Simulation summary

[WC] hexagonal Sr3PdSn3Bi2 (space group No. 189), (10-10) surface, 7.1 Å thick (remark: doubtful): electron work function = 2.35 eV
[r²SCAN] ZrCuAl (space group P-62m), (10-10) surface, 17.0 Å film: electron work function = 3.56 eV
[HSE] tetragonal Rh2AgSi (space group No. 123), (110) surface, 8.1 Å thick: electron work function = 4.83 eV
[optB88-vdW] tetragonal Nb3Ge2 (space group No. 127), (100) surface, 10.2 Å thick: electron work function = 4.48 eV